Calculated properties

Nb3Ru5B2 (niobium ruthenium boride) [P4/mbm, #127], neutral boron vacancy, cell size N_atoms = 40 by DFT-r2SCAN → average outward displacement of the defect's nearest neighbors -0.003 angstrom, displacement d_max of the most displaced host atom 0.075 angstrom
Ge2 Pd1 Pt5 Si1 [Cm, #8], neutral antisite platinum on the germanium sublattice, cell size N_atoms = 27 by DFT-r2SCAN → average outward displacement of the defect's nearest neighbors 0.122 angstrom, displacement d_max of the most displaced host atom 0.839 angstrom
Al2 As1 In2 Sb3 [Cm, #8], neutral antisite arsenic on the aluminum sublattice (site 2 of 4), cell size N_atoms = 48 by DFT-r2SCAN → average outward displacement of the defect's nearest neighbors 0.106 angstrom, displacement d_max of the most displaced host atom 0.112 angstrom
Mn-Ir-Pt compound MnIrPt2 [P4/mmm, #123], neutral antisite manganese on the platinum sublattice, cell size N_atoms = 32 by DFT-r2SCAN → average outward displacement of the defect's nearest neighbors -0.019 angstrom, displacement d_max of the most displaced host atom 0.055 angstrom
CaLa2RuO6 (calcium lanthanum ruthenium oxide) [P21/c, #14], neutral antisite calcium on the ruthenium sublattice, cell size N_atoms = 40 by DFT-r2SCAN → average outward displacement of the defect's nearest neighbors 0.214 angstrom, displacement d_max of the most displaced host atom 0.292 angstrom
LaHCl2 [R3m], neutral Cl vacancy (site 1 of 2), 28-atom cell by r²SCAN+D3(BJ) → average outward displacement of the defect's nearest neighbors -0.028 angstrom, displacement d_max of the most displaced host atom 0.091 angstrom
Sc-Hf-Ga compound ScHfGa6 [P4/mmm, #123], neutral scandium vacancy, cell size N_atoms = 32 by DFT-r2SCAN → average outward displacement of the defect's nearest neighbors -0.112 angstrom, displacement d_max of the most displaced host atom 0.118 angstrom
TaCoAl5 [P4/mmm], neutral Ta-on-Al antisite (12-fold site), 28-atom cell by DFT-r2SCAN → average outward displacement of the defect's nearest neighbors -0.018 angstrom, displacement d_max of the most displaced host atom 0.065 angstrom
Sc-Pt-Ag-Cu compound Sc4Pt2AgCu [R-3m, #166], neutral antisite silver on the copper sublattice, cell size N_atoms = 32 by DFT-r2SCAN → average outward displacement of the defect's nearest neighbors 0.051 angstrom, displacement d_max of the most displaced host atom 0.057 angstrom
Nb-Ru compound Nb3Ru [Pm-3n, #223], neutral niobium vacancy, cell size N_atoms = 32 by DFT-r2SCAN → average outward displacement of the defect's nearest neighbors -0.036 angstrom, displacement d_max of the most displaced host atom 0.314 angstrom
Co-Sn compound Co3Sn7 [Im-3m, #229], neutral tin vacancy (4-fold site), cell size N_atoms = 40 by DFT-r2SCAN → average outward displacement of the defect's nearest neighbors 0.162 angstrom, displacement d_max of the most displaced host atom 0.226 angstrom
Ta-Ru-Co compound Ta2Ru3Co3 [P4mm, #99], neutral ruthenium vacancy (next to 4 Co, 4 Ru and 4 Ta), cell size N_atoms = 32 by DFT-r2SCAN → average outward displacement of the defect's nearest neighbors -0.026 angstrom, displacement d_max of the most displaced host atom 0.053 angstrom
Ru5CoAl6 [P4/mmm], neutral Al vacancy (14-fold site), 24-atom cell by DFT-r2SCAN → average outward displacement of the defect's nearest neighbors -0.030 angstrom, displacement d_max of the most displaced host atom 0.106 angstrom
SrGd2Al2O7 [I4/mmm], neutral Sr vacancy, 48-atom cell by DFT-PBEsol → average outward displacement of the defect's nearest neighbors 0.058 angstrom, displacement d_max of the most displaced host atom 0.070 angstrom
Pt-Cu-Zn compound Pt2Cu3Zn3 [Pmmm, #47], neutral copper vacancy (next to 2 Cu, 4 Pt and 6 Zn), cell size N_atoms = 32 by DFT-r2SCAN → average outward displacement of the defect's nearest neighbors -0.026 angstrom, displacement d_max of the most displaced host atom 0.084 angstrom
Sb4SeTe5 [Imm2], neutral Sb vacancy (site 2 of 4), 30-atom cell by DFT-r2SCAN → average outward displacement of the defect's nearest neighbors 0.018 angstrom, displacement d_max of the most displaced host atom 0.249 angstrom